DFT results

Q: What does r²SCAN give for GeLu<sub>2</sub>MgO<sub>6</sub> (R3, No. 146) (-2.4% biaxial strain in the (0001) plane)?
A: The cell volume per atom is 10.8 Å^3/atom.

Q: What does PET-OMat-S (machine-learned potential) give for ordered Sn<sub>0.2</sub>Ge<sub>0.8</sub> (Imma, No. 74) (+2.4% biaxial strain in the (100) plane)?
A: The strain-induced change in total energy is 9.855 meV/atom and the direction-averaged in-plane stress σ<sub>ip</sub> (positive for tension) is 2.473 GPa.

Task: estimate the r²SCAN result for ordered SrRu<sub>2</sub>Si<sub>1.5</sub>Ge<sub>0.5</sub> (Amm2, No. 38) (at 10 GPa) (remark: without LO-TO splitting).
Answer: top zone-centre optical mode 434 cm⁻¹

Q: What does DD-r2SCANH give for Mg<sub>2</sub>Se<sub>4</sub>Sn (I-42m, No. 121)?
A: The calculated bandgap energy is 3.30 eV.